Simulation summary

* TaW₃Ir₂ (Cmmm, #65), on the lattice of TaW3Cu2: r2SCAN+rVV10 density of states within about 0.2 eV of the Fermi level 0.586 states/eV per atom